First-principles data

- Pt (space group Fm3̄m), free-standing 0.68 nm thick (111) film, 3-atomic-layer slab, ordered Cl adsorption on the top side at a coverage of 7.5 × 10¹⁴ atoms/cm², conduction along [12̄1] at 300 K: DFT-PBEsol (remark: not checked against measurements; the adsorbed atoms are so close that they probably repel and overlap) G_ball/W 14.2 G₀/nm, Sharvin conductance per unit area 1.63 ×10¹⁵ S/m², ballistic conductance per unit area relative to bulk 0.751, fraction of bulk conductivity at the same constant scattering time 0.618, ballistic conductance relative to the clean film along the same crystal direction 0.900
- WC (space group P-6m2), free-standing 0.71 nm thick (0001) film, 5 atomic layers, both faces W-terminated, with 6.8 Cl atoms/nm² adsorbed in an ordered layer on the top face, 300 K, current along [11-20]: DFT-r2SCAN (remark: not checked against measurements; the adsorbed atoms are so close that they probably repel and overlap) ballistic conductance per unit width for a Fermi level shift of -0.2 eV 4.18 G₀/nm, ballistic conductance per unit width for a Fermi level shift of -0.1 eV 4.32 G₀/nm, ballistic conductance per unit width for a Fermi level shift of +0.1 eV 4.51 G₀/nm, ballistic conductance per unit width for a Fermi level shift of +0.2 eV 4.18 G₀/nm
- Ti (space group P6₃/mmc), free-standing 2.32 nm thick (0001) film, 10 atomic layers thick, [11̄00] transport direction, T = 300 K: DFT-r2SCAN (remark: not checked against measurements; magnetic here, unlike the bulk, perhaps spuriously; functionals differ widely on its moments) ballistic conductance per unit width for a Fermi level shift of -0.2 eV 14.8 G₀/nm, ballistic conductance per unit width for a Fermi level shift of -0.1 eV 15.0 G₀/nm, ballistic conductance per unit width for a Fermi level shift of +0.1 eV 19.4 G₀/nm, ballistic conductance per unit width for a Fermi level shift of +0.2 eV 24.9 G₀/nm
- Ni₂Si (space group Pnma), free-standing 0.37 nm thick (010) film, 2 atomic layers thick, [001] transport direction, T = 300 K: PBEsol on rescaled r2SCAN geometries (remark: not checked against measurements) ballistic conductance per unit width for a Fermi level shift of -0.2 eV 5.05 G₀/nm, ballistic conductance per unit width for a Fermi level shift of -0.1 eV 4.92 G₀/nm, ballistic conductance per unit width for a Fermi level shift of +0.1 eV 5.15 G₀/nm, ballistic conductance per unit width for a Fermi level shift of +0.2 eV 4.36 G₀/nm
- CuAl₂ (space group I4/mcm), free-standing 3.11 nm thick (110) film, 29 atomic layers, Al termination on both faces, as-cut d12 = 1.35 Å to the subsurface Al layer, ordered N overlayer on the top face, coverage 4.9 atoms nm⁻², T = 300 K, I ∥ [11̄1̄]: PBEsol on rescaled r2SCAN geometries (remark: not checked against measurements) G_ball/W 24.0 G₀/nm, Sharvin conductance per unit area 0.596 ×10¹⁵ S/m², ballistic conductance per unit area relative to bulk 0.606, fraction of bulk conductivity at the same constant scattering time 0.413, ballistic conductance relative to the clean film along the same crystal direction 0.728
- CoSi (space group P2₁3), free-standing 1.1 nm thick (100) film, 20-atomic-layer slab, both sides Co/Si-terminated and cleaved 0.87 Å above the next Co/Si plane, top side covered by an ordered N overlayer (5.2 atoms nm⁻²), at 300 K, current parallel to the less conductive in-plane <100> axis: DFT-r2SCAN (remark: not checked against measurements; magnetic here, unlike the bulk, perhaps spuriously; functionals differ widely on its moments; the adsorbed layer is unstable against desorbing as molecules) G_ball/W 2.80 G₀/nm, Sharvin conductance per unit area 0.198 ×10¹⁵ S/m², ballistic conductance per unit area relative to bulk 3.01, fraction of bulk conductivity at the same constant scattering time 3.12, majority-spin fraction of the ballistic conductance 52 %, ballistic conductance relative to the clean film along the same crystal direction 1.20
- Ni (space group Fm3̄m), free-standing 3 nm thick (111) film, 15 atomic layers thick, [12̄1] transport direction, T = 300 K: DFT-PBEsol (remark: not checked against measurements) ballistic conductance per unit width for a Fermi level shift of -0.2 eV 59.1 G₀/nm, ballistic conductance per unit width for a Fermi level shift of -0.1 eV 58.9 G₀/nm, ballistic conductance per unit width for a Fermi level shift of +0.1 eV 62.1 G₀/nm, ballistic conductance per unit width for a Fermi level shift of +0.2 eV 55.0 G₀/nm
- Pt₂Al₃ (space group P3̄m1), free-standing 0.21 nm thick (01-12) film, 3 atomic layers thick, [011̄1̄] transport direction, T = 300 K: PBEsol on rescaled r2SCAN geometries (remark: not checked against measurements) ballistic conductance per unit width for a Fermi level shift of -0.2 eV 0.494 G₀/nm, ballistic conductance per unit width for a Fermi level shift of -0.1 eV 0.585 G₀/nm, ballistic conductance per unit width for a Fermi level shift of +0.1 eV 1.03 G₀/nm, ballistic conductance per unit width for a Fermi level shift of +0.2 eV 1.41 G₀/nm
- Al₃Zr (space group I4/mmm), free-standing 0.83 nm thick (101) film, D0_23, 17 layers, both faces aluminum-terminated, cutting plane 0.49 Å above the next aluminum layer, 300 K, conduction along [010]: RPBE on rescaled r2SCAN geometries (remark: not checked against measurements) G_ball/W 4.05 G₀/nm, Sharvin conductance per unit area 0.375 ×10¹⁵ S/m², ballistic conductance per unit area relative to bulk 0.878, fraction of bulk conductivity at the same constant scattering time 0.409
- Cu (space group Fm3̄m), free-standing 1.14 nm thick (110) film, 9-atomic-layer slab, ordered N adsorption on the top side at a coverage of 5.5 × 10¹⁴ atoms/cm², conduction along [11̄0] at 300 K: DFT-r2SCAN (remark: not checked against measurements; the adsorbed layer is unstable against desorbing as molecules) ballistic conductance per unit width for a Fermi level shift of -0.2 eV 7.99 G₀/nm, ballistic conductance per unit width for a Fermi level shift of -0.1 eV 9.00 G₀/nm, ballistic conductance per unit width for a Fermi level shift of +0.1 eV 8.62 G₀/nm, ballistic conductance per unit width for a Fermi level shift of +0.2 eV 7.81 G₀/nm
- Al₃Ir (space group P6₃/mmc), free-standing 0.85 nm thick (11-20) film, 4 atomic layers thick, [11̄00] transport direction, T = 300 K: DFT-r2SCAN (remark: not checked against measurements) ballistic conductance per unit width for a Fermi level shift of -0.2 eV 5.67 G₀/nm, ballistic conductance per unit width for a Fermi level shift of -0.1 eV 5.48 G₀/nm, ballistic conductance per unit width for a Fermi level shift of +0.1 eV 4.55 G₀/nm, ballistic conductance per unit width for a Fermi level shift of +0.2 eV 4.66 G₀/nm
- Pt₂Si (space group I4/mmm), free-standing 1.89 nm thick (001) film, 13 atomic layers, Si-terminated on both sides, T = 300 K, transport along [110]: PBEsol on rescaled r2SCAN geometries (remark: not checked against measurements) G_ball/W 11.1 G₀/nm, Sharvin conductance per unit area 0.458 ×10¹⁵ S/m², ballistic conductance per unit area relative to bulk 0.847, fraction of bulk conductivity at the same constant scattering time 0.544
- TaSi₂ (space group P6₂22), free-standing 0.78 nm thick (10-10) film, 11 atomic planes, both surfaces truncated at the Si plane 0.66 Å above the next Si plane, current in the [12̄10] direction at 300 K: RPBE on rescaled r2SCAN geometries (remark: not checked against measurements) ballistic conductance per unit width for a Fermi level shift of -0.2 eV 4.08 G₀/nm, ballistic conductance per unit width for a Fermi level shift of -0.1 eV 2.85 G₀/nm, ballistic conductance per unit width for a Fermi level shift of +0.1 eV 2.83 G₀/nm, ballistic conductance per unit width for a Fermi level shift of +0.2 eV 2.11 G₀/nm
- W (space group Im3̄m), free-standing 1.12 nm thick (110) film, 5-atomic-layer slab, ordered F adsorption on the top side at a coverage of 7 × 10¹⁴ atoms/cm², conduction along [11̄1̄] at 300 K: RPBE on rescaled r2SCAN geometries (remark: not checked against measurements) G_ball/W 13.4 G₀/nm, Sharvin conductance per unit area 0.916 ×10¹⁵ S/m², ballistic conductance per unit area relative to bulk 1.06, fraction of bulk conductivity at the same constant scattering time 0.743, ballistic conductance relative to the clean film along the same crystal direction 0.794
- ZrN (space group Fm3̄m), free-standing 2.29 nm thick (100) film, 10 atomic layers thick, [001] transport direction, T = 300 K: PBEsol + non-self-consistent spin-orbit coupling on rescaled r2SCAN geometries (remark: not checked against measurements) ballistic conductance per unit width for a Fermi level shift of -0.2 eV 26.7 G₀/nm, ballistic conductance per unit width for a Fermi level shift of -0.1 eV 27.4 G₀/nm, ballistic conductance per unit width for a Fermi level shift of +0.1 eV 29.1 G₀/nm, ballistic conductance per unit width for a Fermi level shift of +0.2 eV 29.4 G₀/nm
- NiSi (space group Pnma), free-standing 1.28 nm thick (100) film, 20-atomic-layer slab, both surfaces Si-terminated, unrelaxed spacing of 0.87 Å to the subsurface Ni layer, ordered H adlayer (5.4 atoms/nm²) on the top surface, T = 300 K, transport along [001]: PBEsol on rescaled r2SCAN geometries (remark: not checked against measurements) ballistic conductance per unit width for a Fermi level shift of -0.2 eV 5.56 G₀/nm, ballistic conductance per unit width for a Fermi level shift of -0.1 eV 5.61 G₀/nm, ballistic conductance per unit width for a Fermi level shift of +0.1 eV 5.27 G₀/nm, ballistic conductance per unit width for a Fermi level shift of +0.2 eV 6.63 G₀/nm
- Ag (space group Fm-3m), free-standing 1.19 nm thick (111) film, 5 atomic layers, with 6.9 F atoms/nm² adsorbed in an ordered layer on the top face, 300 K, current along [1-21]: DFT-r2SCAN (remark: not checked against measurements) ballistic conductance per unit width for a Fermi level shift of -0.2 eV 11.1 G₀/nm, ballistic conductance per unit width for a Fermi level shift of -0.1 eV 11.0 G₀/nm, ballistic conductance per unit width for a Fermi level shift of +0.1 eV 11.3 G₀/nm, ballistic conductance per unit width for a Fermi level shift of +0.2 eV 11.2 G₀/nm
- TiSi2 (space group Fddd), free-standing 3.09 nm thick (010) film, with a the shortest axis and c the longest, 45 atomic layers, both faces Si-terminated and cut 0.72 Å above the next Ti layer, 300 K, current along [10-1]: PBEsol on rescaled r2SCAN geometries (remark: not checked against measurements) ballistic conductance per unit width for a Fermi level shift of -0.2 eV 20.0 G₀/nm, ballistic conductance per unit width for a Fermi level shift of -0.1 eV 20.1 G₀/nm, ballistic conductance per unit width for a Fermi level shift of +0.1 eV 17.7 G₀/nm, ballistic conductance per unit width for a Fermi level shift of +0.2 eV 16.4 G₀/nm
- Al₃Hf (space group I4/mmm), free-standing 1.88 nm thick (112) film, D0₂₂ structure, 8 atomic layers, 300 K, current along [111̄]: PBEsol + non-self-consistent spin-orbit coupling on rescaled r2SCAN geometries (remark: not checked against measurements) G_ball/W 7.90 G₀/nm, Sharvin conductance per unit area 0.326 ×10¹⁵ S/m², ballistic conductance per unit area relative to bulk 0.680, fraction of bulk conductivity at the same constant scattering time 0.431
- TaN (space group Fm-3m), free-standing 1.14 nm thick (111) film, 9 atomic layers, both faces Ta-terminated, 300 K, current along [1-21]: PBEsol + non-self-consistent spin-orbit coupling on rescaled r2SCAN geometries (remark: not checked against measurements) ballistic conductance per unit width for a Fermi level shift of -0.2 eV 11.7 G₀/nm, ballistic conductance per unit width for a Fermi level shift of -0.1 eV 12.8 G₀/nm, ballistic conductance per unit width for a Fermi level shift of +0.1 eV 13.3 G₀/nm, ballistic conductance per unit width for a Fermi level shift of +0.2 eV 14.0 G₀/nm
- Ta₂N (space group P3̄m1), free-standing 0.49 nm thick (0001) film, 3 atomic layers thick, terminated on each side by Ta 1.26 Å above the next N plane before relaxation, current in the [11̄00] direction at 300 K: RPBE on rescaled r2SCAN geometries (remark: not checked against measurements) G_ball/W 5.71 G₀/nm, Sharvin conductance per unit area 0.896 ×10¹⁵ S/m², ballistic conductance per unit area relative to bulk 1.31, fraction of bulk conductivity at the same constant scattering time 1.24
- PdSi (space group Pnma), free-standing 1.68 nm thick (100) film, 24 atomic layers thick, terminated on each side by Si 0.97 Å above the next Pd plane before relaxation, current in the [001] direction at 300 K: PBEsol + non-self-consistent spin-orbit coupling on rescaled r2SCAN geometries (remark: not checked against measurements) ballistic conductance per unit width for a Fermi level shift of -0.2 eV 6.79 G₀/nm, ballistic conductance per unit width for a Fermi level shift of -0.1 eV 7.89 G₀/nm, ballistic conductance per unit width for a Fermi level shift of +0.1 eV 6.64 G₀/nm, ballistic conductance per unit width for a Fermi level shift of +0.2 eV 6.10 G₀/nm
- NbP (space group I41md), free-standing 1.84 nm thick (100) film, 11 atomic layers, 300 K, current along [001]: PBEsol on rescaled r2SCAN geometries (remark: not checked against measurements; functionals differ widely on its moments; very sensitive to the Fermi level) ballistic conductance per unit width for a Fermi level shift of -0.2 eV 2.45 G₀/nm, ballistic conductance per unit width for a Fermi level shift of -0.1 eV 2.46 G₀/nm, ballistic conductance per unit width for a Fermi level shift of +0.1 eV 2.58 G₀/nm, ballistic conductance per unit width for a Fermi level shift of +0.2 eV 3.78 G₀/nm
- Pd2Al3 (space group P-3m1), free-standing 1.05 nm thick (11-20) film, 5 atomic layers, 300 K, current along [0001]: RPBE on rescaled r2SCAN geometries (remark: not checked against measurements) ballistic conductance per unit width for a Fermi level shift of -0.2 eV 8.13 G₀/nm, ballistic conductance per unit width for a Fermi level shift of -0.1 eV 7.20 G₀/nm, ballistic conductance per unit width for a Fermi level shift of +0.1 eV 6.22 G₀/nm, ballistic conductance per unit width for a Fermi level shift of +0.2 eV 6.12 G₀/nm